Calculated properties

CoSc(111) surface (Pm-3m, cubic) | DFT (r2SCAN) | specific surface energy: 2.04 J m⁻²